First-principles data

With r2SCAN+rVV10//rev-vdW-DF2, we obtain for the dissociation step *Ru(CO)4 → *Ru(CO)3 + *CO on H/Ru(0001) with 3.9 H atoms per nm² already on the surface (supercell area of 1.02 nm²) (remark: the same calculation in rev-vdW-DF2 missed its lab check on clean surfaces' barriers; the search may have missed a lower arrangement of the layer; an earlier saddle may be higher; the clean surface's value is doubtful) a transition-state destabilisation relative to the clean surface, both energies referenced to the gas (positive = less stable) of 0.16 eV. Calculations on CH3OH* → CH2OH* + H* on ethylbenzene-precovered Mo(110) (1.7 molecules/nm²) (1.75 nm² cell, PhEt: ethylbenzene) with RPBE//rev-vdW-DF2 (remark: the search may have missed a lower arrangement of the layer; the clean surface's cell may differ in width) yield a transition-state destabilisation relative to the clean surface, both energies referenced to the gas (positive = less stable) of 0.38 eV.